DFT results

[r2SCAN+rVV10] BaCd2P2 [#164]: formation energy = -0.8 eV per atom
[r2SCAN+rVV10] YGa2 [#191], (11-20) surface plane: γ_surf = 1.6 J/m²
[HSE06 hybrid DFT] NaBaAlH6 [#62]: calculated band gap = 3.6 eV
[r2SCAN meta-GGA] Ti5Fe3 [Immm]: rigidity modulus = 74 GPa, E = 174 GPa
[HSE06 hybrid DFT] CaHgSe2 [#31]: calculated minimum direct band gap = 1.63 eV
[r2SCAN+U] Ti2VO5 [Cmcm]: maximum local magnetic moment = 1.80 Bohr magnetons, magnetic polarization J = 0.38 T, unsigned degree of spin polarisation at EF = 100 %, lowest energy among non-FM spin configurations, referenced to FM = 26 meV per magnetic atom
[r2SCAN meta-GGA] ordered PbZr0.75Ti0.25O3 [#6], (1 0 0) surface plane: γ_surf = 0.9 J/m²
[r2SCAN+D4] Ge3SbTe6 [P21/m]: formation energy = 0.0 eV per atom
[r2SCAN meta-GGA] Ca2ZrF8 [#121], (1 1 1) surface plane: γ_surf = 0.6 J/m²
[the RPA on formation and cohesion (on r2SCAN's orbitals)] rock salt BaS: cohesive energy in the random-phase approximation = 4.70 eV per atom, formation energy from exact exchange plus RPA correlation (EXX+RPA) = -2.44 eV per atom [lab value: cohesive energy = 918 kJ/mol (heats of formation), formation enthalpy = -464 kJ/mol, or -2.4 eV/atom (298 K)]
[the RPA on a reaction (on r2SCAN's orbitals)] TiO [P-62m]: RPA average voltage vs. Li down to 0.05 V = 0.46 V
[r2SCAN+DMFT at 600 K with a fixed double counting, paramagnetic] Ti2VC3 [#71]: band gap of the paramagnetic state from DMFT = 0.0 eV, DMFT quasiparticle mass enhancement m*/mb = 1.13, Sommerfeld coefficient γ per formula unit from DMFT = 5.1 mJ/(mol K²), largest single-axis instantaneous local moment from dynamical mean-field theory = 1.70 Bohr magnetons, largest screened local moment along one axis from paramagnetic DMFT = 0.13 Bohr magnetons
[r2SCAN meta-GGA] B2 CoGa [#221], no spin: volumetric mass density = 9.29 g/cc, cohesive energy = 3.94 eV per atom, total density of states (TDOS) at EF = 0.48 per eV per atom
[HSE06 hybrid DFT] BaAl2H8 [#166]: calculated minimum direct band gap = 5.17 eV
[r2SCAN meta-GGA] Ti3WC4 [I4/mmm]: net magnetization = 0.0 μ_B/atom
[r2SCAN meta-GGA] Ti3SiN2 [P63/mmc]: volumetric mass density = 4.89 g/cc, energy relative to the most stable decomposition products = 42 meV atom⁻¹, cohesive energy = 6.23 eV per atom, total density of states (TDOS) at EF = 0.39 per eV per atom
[r2SCAN meta-GGA] Sc2GeSe [#141]: formation energy = -1.4 eV per atom
[r2SCAN meta-GGA] TiZn2In [#123]: rigidity modulus = 64 GPa, E = 160 GPa
[r2SCAN meta-GGA] Mo2Ga2C [#194]: volumetric mass density = 7.89 g/cc, energy relative to the most stable decomposition products = 22 meV atom⁻¹, cohesive energy = 5.06 eV per atom, total density of states (TDOS) at EF = 0.35 per eV per atom
[r2SCAN+rVV10] Ag2MgGeS4 [#31]: rigidity modulus = 15 GPa, E = 43 GPa
[the RPA on formation and cohesion (on r2SCAN's orbitals)] Zr2AuBe2 [#127] (remark: from hcp Zr): formation energy from exact exchange plus RPA correlation (EXX+RPA) = -0.42 eV per atom
[r2SCAN+U+rVV10] Cu7V6O19 [#2]: maximum local magnetic moment = 0.66 Bohr magnetons, magnetic polarization J = 0.00 T, lowest energy among non-FM spin configurations, referenced to FM = -5 meV per magnetic atom
[r2SCAN meta-GGA] Na2S4O6·2H2O [#5]: volumetric mass density = 2.12 g/cc, energy relative to the most stable decomposition products = 40 meV atom⁻¹, cohesive energy = 3.85 eV per atom
[r2SCAN+U] Fe8O9 [#2]: V/N = 11 Å3/atom